V_O near the interfaces of a HfO2/SiO2 bilayer on Si(001), 0.3 Å into the Si from interface 1, the upper (001) face of Si against SiO2, total charge 0, reaction: Si-Si + H2 → Si-H + H-Si | RPBE + transition-state theory with a kT/h prefactor (remark: one path at one site in one model; not checked against measurements) | log10 of the ZPE-corrected forward rate constant in s⁻¹ at 125 °C: -16.9 | log10 of the ZPE-corrected forward rate constant in s⁻¹ at 400 °C: -4.5 | log10 of the reverse-reaction rate per second with zero-point vibrational energy correction, 125 °C: -3.3 | log10 of the reverse-reaction rate per second with zero-point vibrational energy correction, 400 °C: 3.6
gas-phase dissociative attachment (e + MoCl2(CO)2 → CO + MoCl2(CO)⁻) | PBE0-D3(BJ)//ωB97X-D3(BJ) (remark: not checked against measurements) | thermodynamic energy threshold E_thr at 0 K: -0.53 eV